First-principles data

formula; symmetry; case; method; nitrogen-14 hyperfine interaction tensor eigenvalue closest to zero [MHz]; intermediate-magnitude principal value of the ¹⁴N hyperfine tensor [MHz]; principal ¹⁴N hyperfine coupling constant of largest magnitude [MHz]; core contribution to A_iso(¹⁴N) [MHz]
wurtzite AlN; P63mc; Li on Al's site next to Y on Al's site, charge -1, spin 1/2, about Cs symmetry, nucleus: N with 2 Al at 1.84 Å, 1 Y at 2.16 Å and 1 Li at 2.18 Å, with the most spin; DFT-HSE06; -6.87; -7.43; 91.9; -32.5